First-principles data

formula	space group	case	method	result
InGa₄P₃As₂	I-4m2	-	DFT (LDA)	electron effective mass 0.06 m_e
orthorhombic AgCNS	-	-2% (001) biaxial strain	DFT (LDA)	elastic strain energy 1.874 meV atom⁻¹; avg. in-plane stress (+ = tension) -0.811 GPa
LuZr₃	P4/mmm	-	AM05	mean density of states in a window of roughly ±0.2 eV centred on EF 1.554 states/eV per atom; mean carrier speed at the Fermi energy 2.716 10⁵ m/s
CsK₂As	Fm-3m	-	SCAN+rVV10	heat of formation -0.44 eV per atom